Calculated properties

Formula  Space group  Case  measured  Method  Remark  Result
Pb2SSe(100) surface  Pmmn, orthorhombic  4.3 Å thin film  -  PBE  -  mean distance to the nearest neighbour 2.750 Å; distance between the film's outermost nuclei 1.980 Å; shortest distance between two atoms 2.712 Å
Ge2Si  Pm, monoclinic  Ga replacing Si (site 2 of 4), on 1 of 8 sublattice sites  -  GFN1-xTB (tight binding)  -  computed gap between filled and empty levels 0.000 eV
zinc-blende magnesium selenide  F-43m, cubic  -  -  PBE  -  volume 26.9 Å³ per atom
VPt2Se6  C2/m  sheet, 2 layers  -  PBE  -  ionization energy 4.99 eV
Zr2Sn2S4Te3Se  -  sheet  -  PBEsol  -  work function 5.55 eV
Al2B2P3N  P-6m2, hexagonal  -  -  LDA  -  hole mass (harmonic mean over directions) 0.944 m_e; elastic constant C11 285.8 GPa; elastic constant C12 152.2 GPa; elastic constant C13 6.28 GPa; elastic constant C33 17.57 GPa; elastic constant C44 -0.25 GPa
delafossite AgAlO2  R-3m  Pb substituting for Ag, 1 in 7  -  PBE  -  lattice constant a 2.928 Å; lattice constant c 18.93 Å; mean distance from the doped site to its 2 nearest neighbours 2.332 Å; change in volume per atom 2.408 %
C15 TiCo2  Fd-3m, cubic  neutral Ti on the Co site, periodic cell with 24 atoms  -  WC  -  density of states within about 0.4 eV of the Fermi level 1.328 states/eV per atom
Ti3Co3SiGe2  P-6  -  -  r2SCAN  doubtful: it includes the strain energy of another functional's geometry  formation energy -0.62 eV per atom
rock-salt lutetium monosulfide  -  -  -  r2SCAN  -  density of states within about 0.4 eV of the Fermi level 0.388 states/eV per atom
trigonal yttrium oxyfluoride(0001) surface  -  6.3 Å thin film  -  HSE06@PBE  -  electron affinity 1.36 eV
InGa4AlN6  P3m1, trigonal  neutral N vacancy (site 2 of 6), periodic cell with 36 atoms  -  PBEsol+D3  doubtful  net spin moment of the cell 0.125 μB; largest spin moment on one atom 0.024 μB
CdSnS2  R3m, rhombohedral  sheet, 2-layer stack  -  r2SCAN+D3(BJ)  doubtful  ionization energy 4.72 eV
theta-aluminum oxide(001) surface  C2/m, monoclinic  21.9 Å thin film  Al2O3 (phase not stated): mean surface energy 0.905 J/m² (face)  PBE  doubtful: it includes the strain energy of another functional's geometry  surface energy 1.80 J/m²
Ru2CoAl3  Cmmm, orthorhombic  neutral Al vacancy (14-fold site), 24-atom simulation cell, with respect to the elemental phases  -  PBEsol  -  formation energy 4.47 eV
GeSi2  P3m1  -  -  PBEsol  -  computed smallest direct gap 1.139 eV